DFT results

Formula & Space group & System & Theory & Remark & Result \\
\hline
amorphous InGaZnO4 of low density (4.75 g/cm³) & - & O atom (bonded to 3 In and 1 Zn; 3.02 Å from the defect) at an O vacancy holding one H (charge +1; as H on metal; the missing O was bonded to 1 In, 1 Ga and 1 Zn; nearest metals In at 2.0 Å, Zn at 2.0 Å, Ga at 3.4 Å, In at 3.6 Å and Zn at 4.1 Å) & DFT-r2SCAN & such values missed their lab check; a learned potential made the glass & quadrupole coupling C_Q of ¹⁷O 2.43 MHz; field-gradient asymmetry η 0.81 \\
H-terminated Si(100)-(2×1) (one H per dimer atom) & - & C atom (in C6H18N3Ti; bonded to 3 H and N; one of 6 alike) of the adsorbed product of the step Si-H* + Ti(NMe2)4 → Si-Ti(NMe2)3* + HNMe2, adsorbed at an areal density of 0.85/nm² & PBEsol ΔSCF on r²SCAN+rVV10 geometries & not checked against measurements; the product may have lower forms & core-level C 1s binding-energy shift (relative to C bonded to 3 H and N in gaseous Ti(NMe2)4) 0.04 eV \\
single Mo adatom on Ru(0001) with Mg in a quarter of its top layer & - & - & r²SCAN+rVV10 & this method missed its lab check on metal adatoms; the slab's magnetism may be an artefact; the added element's arrangement is assumed & adsorption energy from the free atom (negative if bound) -5.438 eV \\
CHCH(O)CHCHC* → CCHCHCHO* + CH* on W(110) & - & - & optB88-vdW//rev-vdW-DF2 & not checked against measurements & reaction energy (each species adsorbed separately) -1.03 eV \\
PH$_{3}$ on a-HfO$_{2}$ with 6.7 F per nm² & - & 0.84 intact molecules per nm² & r²SCAN+rVV10 & one small patch, and a learned potential made the glass; the surface is metastable, as it has a lower form; a bond of the surface opens & net Bader charge on the adsorbate 0.13 e; vacuum level shift on adsorption -0.56 eV \\
α-cristobalite SiO$_{2}$(101) surface with 4.9 single silanol groups per nm² & - & band of the antisymmetric Si-O stretch of O bonded to C and Si (mixed with the skeletal bend at Si bonded to C and three O; one mode per cell) at the reacting site after the step O-H* + SiPh(OMe)3 → O-SiPh(OMe)2* + MeOH, 1.6 nm² supercell & DFT-PBEsol & not checked against measurements; the product may have lower forms & infrared intensity (per cell, field normal to the surface) 5.5 km/mol \\
gas-phase ion-pair formation e⁻ + HfEtCl3 → HfEtCl2⁺ (rearranged) + Cl⁻ + e⁻ & - & - & CCSD(T)//ωB97X-D3(BJ) & not checked against measurements & thermochemical threshold energy at 0 K 8.65 eV \\
atomic Cl adsorbed on Mo(111) & - & - & r²SCAN+rVV10//rev-vdW-DF2 & the same calculation in rev-vdW-DF2 missed its lab check & adsorption energy (negative if bound) -4.60 eV; formation energy (against HCl(g) and H2(g)) -2.33 eV \\
4H-SiC & #186 & silicon-site scandium, 4H phase, silicon k position, q = -1, 1×10²⁶ defects/m³, 300 K, relaxation-time approx., no scattering by free electrons or holes & PBEsol (partly with r²SCAN force constants) + T-matrix and Boltzmann transport & the same calculation in r2SCAN missed its lab check on dopants that give free carriers; the defect's scattering is probably a little low; from a small supercell, whose images affect the defect strongly & phonon frequency (below which 50% of the heat is carried) 2.9 THz; phonon mean free path (below which 50% of the heat is carried) 1200 nm \\